Computed values

Within r2SCAN, monoclinic Sr₂Zr₂Ir₄Ga (space group C2/m) (remark: doubtful: it includes the strain energy of another functional's geometry) is found to have an E_f of -0.56 eV per atom.
Within PBEsol+D3(BJ), an isolated sheet of hexagonal Sb₂Ge₃O₉ (space group P6₃/m) (thickness 1 layer) (remark: doubtful: it includes the strain energy of another functional's geometry) is found to have an E_f of -1.40 eV per atom.
An isolated sheet of monoclinic WSSe (space group Cm) (thickness 1 layer) was studied in LDA (remark: doubtful: it includes the strain energy of another functional's geometry), where its E_f equals -0.77 eV per atom.
Ti3Cr2N5 (space group C2/m) was studied in PBE (remark: doubtful: it includes the strain energy of another functional's geometry), where its E_f equals -1.30 eV per atom.
orthorhombic In₅AlP₆ (space group Pmm2) was studied in WC (remark: doubtful: it includes the strain energy of another functional's geometry), where its E_f equals -0.28 eV per atom.
monoclinic YScNb₂O₈ (space group P2) was studied in MACE-MPA-0+D3(BJ) (machine-learned potential), where its E_f equals -3.24 eV per atom.
monoclinic ordered Ge₀.₁₂₅Si₀.₈₇₅ (space group Pm) was studied in PBE, where its E_f equals 0.01 eV per atom.
Hf2TiSe6 (space group C2/m) was studied in MACE-MPA-0 (machine-learned potential) (remark: doubtful: it includes the strain energy of another functional's geometry), where its E_f equals -1.26 eV per atom.
Within PBE, monoclinic ordered Sn₂.₅Ge₀.₅N₄ (space group Pm) (remark: doubtful: it includes the strain energy of another functional's geometry) is found to have an E_f of 0.30 eV per atom.
Within MACE-MPA-0 (machine-learned potential), cubic ordered SrTe₀.₇₅S₀.₂₅ (space group Pm3̄m) is found to have an E_f of -1.80 eV per atom.
Within SevenNet-0 (machine-learned potential), monoclinic LaGdY₁₀ (space group Cm) is found to have an E_f of 0.00 eV per atom.
Mg2CdZn2S5 (space group R3m) was studied in PET-OMat-S (machine-learned potential), where its E_f equals -1.01 eV per atom.
orthorhombic Ti₂NbN₃ (space group Immm) was studied in PBEsol, where its E_f equals -1.72 eV per atom.
Within PBE, monoclinic Li₂CoAlO₄ (space group C2/m) is found to have an E_f of -2.11 eV per atom.
A sheet of NbMoS4 (space group Cm) (1 layer) was studied in optB88-vdW, where its E_f equals -1.10 eV per atom.
An isolated sheet of rhombohedral PbBi₂Te₄ (space group R3m) (thickness 1 layer) was studied in rev-vdW-DF2, where its E_f equals -0.18 eV per atom.
Within PBE+D3(BJ), monoclinic WMoS₂Se₂ (space group Cm) is found to have an E_f of -0.80 eV per atom.
CrB-type NbB (space group Cmcm) was studied in MACE-MPA-0 (machine-learned potential), where its E_f equals -0.80 eV per atom.
Within PBE+D3(BJ), SnPt2Se6 (space group C2/m) is found to have an E_f of -0.38 eV per atom.
orthorhombic NaLiS₃ (space group Cmc2₁) was studied in PBEsol, where its E_f equals -0.73 eV per atom.
Within rSCAN, tetragonal WAlAs (space group I4mm) (remark: doubtful: it includes the strain energy of another functional's geometry) is found to have an E_f of -0.12 eV per atom.
Within PET-OMat-S+D3(BJ) (machine-learned potential), monoclinic Bi₂Sb₂SeTe₅ (space group Pm) is found to have an E_f of -0.21 eV per atom.
monoclinic NaLi₂Bi₃S₆ (space group C2/m) was studied in PBEsol (remark: doubtful: it includes the strain energy of another functional's geometry), where its E_f equals -0.77 eV per atom.
cubic Ti₄CN₃ (space group Pm3̄m) was studied in LDA, where its E_f equals -1.96 eV per atom.